DFT results

Crystal, Method, Remark, Result
Pb monomer on Pt(100), transition-state theory on RPBE with r²SCAN+rVV10's prefactor, the same calculation in r2SCAN+rVV10 missed its lab check on barriers, hopping rate per path in the easiest direction at 25 °C 1500 s⁻¹; hopping rate per path in the easiest direction at 100 °C 97000 s⁻¹; hopping rate per path in the easiest direction at 250 °C 1.1e+07 s⁻¹; hopping rate per path in the easiest direction at 400 °C 1.6e+08 s⁻¹
a single Bi adatom on bare GaAs(110), transition-state theory on r²SCAN+rVV10, this method missed its lab check on barriers, hopping rate per path in the easiest direction at 25 °C 350000 s⁻¹; hopping rate per path in the easiest direction at 100 °C 7.6e+06 s⁻¹; hopping rate per path in the easiest direction at 250 °C 2.5e+08 s⁻¹; hopping rate per path in the easiest direction at 400 °C 1.7e+09 s⁻¹
F on 1L 1T-SnS2 (one adsorbed atom), transition-state theory on rev-vdW-DF2, "the same calculation in r2SCAN+rVV10 missed its lab check on barriers; the program warned about an electronic state; the prefactor is assumed, and may be tenfold off", hopping rate per path in the easiest direction at 25 °C 820000 s⁻¹; hopping rate per path in the easiest direction at 100 °C 2.5e+07 s⁻¹; hopping rate per path in the easiest direction at 250 °C 1.3e+09 s⁻¹; hopping rate per path in the easiest direction at 400 °C 1.3e+10 s⁻¹
single lead adatom on the silicon (100)-(2×1) surface with one hydrogen atom bonded to every dimer atom, transition-state theory on HSE06//r²SCAN+rVV10, "the same calculation in r2SCAN+rVV10 missed its lab check on barriers; assumes that the spin changes freely along the path; the prefactor is assumed, and may be tenfold off", hopping rate per path in the easiest direction at 25 °C 3.6e-13 s⁻¹; hopping rate per path in the easiest direction at 100 °C 5.3e-08 s⁻¹; hopping rate per path in the easiest direction at 250 °C 0.045 s⁻¹; hopping rate per path in the easiest direction at 400 °C 93 s⁻¹
O monomer on Pd(100), transition-state theory on RPBE with PBEsol's prefactor, the same calculation in r2SCAN+rVV10 missed its lab check on barriers; the slab's magnetism may be an artefact, hopping rate per path in the easiest direction at 25 °C 1.2e+10 s⁻¹; hopping rate per path in the easiest direction at 100 °C 3.5e+10 s⁻¹
a single Ag adatom on monolayer h-BN under 3% of biaxial tension, transition-state theory on PBEsol, "the same calculation in r2SCAN+rVV10 missed its lab check on barriers; the search for paths was incomplete; the prefactor is assumed, and may be tenfold off; only a scale, as the barrier is under 3 kT", hopping rate per path in the easiest direction at 25 °C 2.2e+12 s⁻¹; hopping rate per path in the easiest direction at 100 °C 3.4e+12 s⁻¹; hopping rate per path in the easiest direction at 250 °C 6e+12 s⁻¹; hopping rate per path in the easiest direction at 400 °C 8.8e+12 s⁻¹
Re monomer on Ir(111), transition-state theory on RPBE with r²SCAN+rVV10's prefactor, the same calculation in r2SCAN+rVV10 missed its lab check on barriers, hopping rate per path in the easiest direction at 25 °C 5.9 s⁻¹; hopping rate per path in the easiest direction at 100 °C 1500 s⁻¹; hopping rate per path in the easiest direction at 250 °C 800000 s⁻¹; hopping rate per path in the easiest direction at 400 °C 2.6e+07 s⁻¹
Y monomer on Cu(111), transition-state theory on PBEsol with r²SCAN+rVV10's prefactor, "the same calculation in r2SCAN+rVV10 missed its lab check on barriers; only a scale, as the barrier is under 3 kT", hopping rate per path in the easiest direction at 25 °C 6.5e+11 s⁻¹; hopping rate per path in the easiest direction at 100 °C 7.6e+11 s⁻¹; hopping rate per path in the easiest direction at 250 °C 9e+11 s⁻¹; hopping rate per path in the easiest direction at 400 °C 1e+12 s⁻¹
single Pd atom adsorbed on the pristine β-Si3N4(0001) surface, transition-state theory on HSE06//r²SCAN+rVV10 with r²SCAN+rVV10's prefactor, "the same calculation in r2SCAN+rVV10 missed its lab check on barriers; the surface is metastable, as it has a lower form", hopping rate per path in the easiest direction at 25 °C 2e-21 s⁻¹; hopping rate per path in the easiest direction at 100 °C 1.1e-14 s⁻¹; hopping rate per path in the easiest direction at 250 °C 5.7e-07 s⁻¹; hopping rate per path in the easiest direction at 400 °C 0.011 s⁻¹
a single N adatom on Al(100), transition-state theory on RPBE with r²SCAN+rVV10's prefactor, the same calculation in r2SCAN+rVV10 missed its lab check on barriers, hopping rate per path in the easiest direction at 25 °C 140000 s⁻¹; hopping rate per path in the easiest direction at 100 °C 5.6e+06 s⁻¹; hopping rate per path in the easiest direction at 250 °C 3.9e+08 s⁻¹; hopping rate per path in the easiest direction at 400 °C 4.2e+09 s⁻¹
Nb monomer on Mo(211), transition-state theory on PBEsol with r²SCAN+rVV10's prefactor, the same calculation in r2SCAN+rVV10 missed its lab check on barriers, hopping rate per path in the easiest direction at 25 °C 5300 s⁻¹; hopping rate per path in the easiest direction at 100 °C 300000 s⁻¹; hopping rate per path in the easiest direction at 250 °C 2.9e+07 s⁻¹; hopping rate per path in the easiest direction at 400 °C 3.7e+08 s⁻¹
Na monomer on W(110), transition-state theory on r²SCAN+rVV10, "this method missed its lab check on barriers; only a scale, as the barrier is under 3 kT", hopping rate per path in the easiest direction at 25 °C 2.1e+11 s⁻¹; hopping rate per path in the easiest direction at 100 °C 3e+11 s⁻¹; hopping rate per path in the easiest direction at 250 °C 4.3e+11 s⁻¹; hopping rate per path in the easiest direction at 400 °C 5.4e+11 s⁻¹
isolated Ge adatom on the bare MgO(100) surface, transition-state theory on PBEsol with r²SCAN+rVV10's prefactor, the same calculation in r2SCAN+rVV10 missed its lab check on barriers; assumes that the spin changes freely along the path, hopping rate per path in the easiest direction at 25 °C 170 s⁻¹; hopping rate per path in the easiest direction at 100 °C 16000 s⁻¹; hopping rate per path in the easiest direction at 250 °C 2.7e+06 s⁻¹; hopping rate per path in the easiest direction at 400 °C 4.7e+07 s⁻¹
"Sb/W2N(001) (single adatom, clean surface, tetragonal β-Mo2N structure type)", transition-state theory on rev-vdW-DF2, "the same calculation in r2SCAN+rVV10 missed its lab check on barriers; the surface is metastable, as it has a lower form", hopping rate per path in the easiest direction at 25 °C 2.3e-17 s⁻¹; hopping rate per path in the easiest direction at 100 °C 1.7e-11 s⁻¹; hopping rate per path in the easiest direction at 250 °C 8.7e-05 s⁻¹; hopping rate per path in the easiest direction at 400 °C 0.46 s⁻¹
a single Au adatom on Ru(0001) under 3% of biaxial tension, transition-state theory on r²SCAN+rVV10, not checked against measurements, hopping rate per path in the easiest direction at 25 °C 9.5e+09 s⁻¹; hopping rate per path in the easiest direction at 100 °C 2.5e+10 s⁻¹
Pb monomer on Rh(110), transition-state theory on RPBE with PBEsol's prefactor, the same calculation in r2SCAN+rVV10 missed its lab check on barriers, hopping rate per path in the easiest direction at 25 °C 1.4e+07 s⁻¹; hopping rate per path in the easiest direction at 100 °C 1.4e+08 s⁻¹; hopping rate per path in the easiest direction at 250 °C 1.8e+09 s⁻¹; hopping rate per path in the easiest direction at 400 °C 7.6e+09 s⁻¹